amorphous InGaZnO4 cooled from the melt at 270 K/ps, Ga atom (bonded to 4 O; to 5 O without the defect; 2.28 Å from the defect) at an O vacancy (charge +2; the missing O was bonded to 1 In, 2 Ga and 1 Zn; nearest metals Ga at 2.1 Å, In at 2.2 Å, Ga at 2.3 Å, Zn at 2.4 Å and Ga at 3.6 Å); HSE06 on r2SCAN geometries (remark: such values missed their lab check; a learned potential made the glass; the sign means little, as η is near 1); quadrupole coupling C_Q of ⁷¹Ga 18.1 MHz